ZrCu₂Ge (Fm3̄m) / LDA / V/N: 14.4 Å^3/atom
Mg₃Hg₂Se₅ (I4̄m2) / PBEsol / V/N: 27.2 Å^3/atom
ScTi₃ (Cmcm) / PBEsol / V/N: 18.1 Å^3/atom
Sr2MgWO6 (P-1) / HSE06 / V/N: 12.4 Å^3/atom
Ge₃Si₅ (P4̄m2), ε_biax = +1.2% in the (110) plane / PBEsol / V/N: 21.2 Å^3/atom
PtPbF₆ (R3̄) / r2SCAN+rVV10 / V/N: 15.0 Å^3/atom
NaI₂ (C2/m) / HSE06 / V/N: 40.2 Å^3/atom
TaGa (P21/m) / SevenNet-0 (machine-learned potential) (remark: doubtful: it relaxed to a cell whose proportions differ from the given one's by over 8%) / V/N: 16.3 Å^3/atom
FeNiCo2Ge8 (Immm) / r2SCAN / V/N: 16.7 Å^3/atom
LuSiS (P4/nmm) / r2SCAN / V/N: 18.9 Å^3/atom
RbKNaTaSe₄ (I4̄) / r2SCAN / V/N: 34.5 Å^3/atom
MgZn3S4 (Amm2) / rev-vdW-DF2 / V/N: 21.7 Å^3/atom